Crystal & Case & Method & Result \\
\hline
gaseous ReMe(CO)5 & - & ωB97M-V//PBE0-D3(BJ) & ground-spin-state multiplicity 1 \\
gaseous MoO2(OMe)⁺ & cation of: methoxodioxomolybdenum & ωB97M-V//ωB97X-D3(BJ) & spin degeneracy of the electronic ground state 1 \\